First-principles data

BeHg$_3$S$_2$Se$_2$ in Fmm2 | HSE06 | electron effective mass m* 0.10 m_0
Ba2BiBr in C2/m | r2SCAN (remark: doubtful) | static k value 15
In$_2$Al$_2$N$_3$P in P3m1 | HSE06 | atomic volume 15 Å³/atom
ordered SrNiSi$_{2.5}$Ge$_{0.5}$ in Amm2, at 6 GPa | BEEF-vdW | N(E) within ~0.2 eV of E$_F$ 0.308 states/eV per atom